With r2SCAN + Landauer transport, we obtain for fcc Cu bicrystal with an asymmetric 52.2° Σ75 boundary (3 $\bar{4}$ 0)∥(2 $\bar{1}$1 10) and interstitial N at the boundary (site ranked 3 of 90 from the most stable by a learned potential, 1.04 solute atoms per nm²) (remark: this method missed its lab check on pure metals' clean boundaries; may depend on the cell's size; may not be converged) an increase in resistance-area product over the clean boundary of 0.1 fΩ m², a RA product of 0.296 fΩ m², an electron reflection coefficient R (mean) of 25.7 % and an area-normalised Landauer conductance, G/A of 0.8682 ×10¹⁵ S/m². With PBEsol, we obtain for (Ba, H) co-doped rutile TiO$_2$ (1 Ti-site Ba and 2 interstitial H in 16 f.u.) (lowest arrangement found, stress-free, space group P1, the ideal rutile cell's axes a ≤ b) (remark: the same calculation in PBEsol on the r2SCAN+rVV10 structure missed its lab check; the rutile cell is partly reconstructed; the rutile cell can't hold a distortion that may lower it) an electronic contribution to the permittivity along a of 6.35, an ε$_∞$ (E ∥ b) of 6.40 and a c-axis electronic dielectric constant of 7.39. Calculations on the reaction [C4H9O3P]H* + Hf(NMe2)4 → [C4H9O3P]Hf(NMe2)3* + HNMe2 (Hf(NMe2)4 = tetrakis(dimethylamido)hafnium) at a full inhibitor layer of butylphosphonic acid (bound by BuPO3H2 + OH* → PC4H10O3* + H2O; 0.7 per nm²) on methyl-terminated amorphous SiO$_2$ with residual OH (2.8 Si-CH$_3$ and 1.4 OH per nm²), a model of SiOCH (1.45 nm² cell) with ωB97M-V//r2SCAN+rVV10 (remark: not checked against measurements; one patch of a glass that a learned potential made; the slab may have a lower form) yield an energy of the adsorbed products relative to the separated reactants of -2.73 eV and a reaction energy from the separated reactants to the separated products of -1.82 eV. With PBEsol, we obtain for wurtzite GaN with Ca on 12.5% of the cation sites and Sn on 12.5% of the cation sites (stress-free, one quasi-random Ga36Ca6Sn6N48 cell) (remark: not checked against measurements; the gap is narrow, which makes responses unsure) a piezoelectrically stiffened longitudinal sound velocity along the c axis of 6.94 km/s.